Computed values

crystal	symmetry	system	functional	result
Ga7AlAs8	F-43m	interstitial Pt, an ordered alloy	r²SCAN	Bader charge of the Pt atom (defect charge +1) -0.78 e; Bader charge of the Pt atom (defect charge 0) -0.82 e
zinc-blende BN	-	Pt replacing B (PtB)	r²SCAN	Bader charge of the Pt atom (defect charge +3) 1.27 e; Bader charge of the Pt atom (defect charge +2) 1.15 e; Bader charge of the Pt atom (defect charge 0) 0.83 e; Bader charge of the Pt atom (defect charge -1) 0.59 e; Bader charge of the Pt atom (defect charge -2) 0.32 e; Bader charge of the Pt atom (defect charge -3) 0.05 e
cubic GaSb	-	Pt replacing Ga (PtGa)	r2SCAN+rVV10	Bader charge of the Pt atom (defect charge 0) -0.80 e; Bader charge of the Pt atom (defect charge -1) -0.87 e; Bader charge of the Pt atom (defect charge -2) -0.91 e
ZnInGaO4	R3m	Pt in an interstitial position (Pt_i)	r²SCAN	Bader charge of the Pt atom (defect charge 0) -0.07 e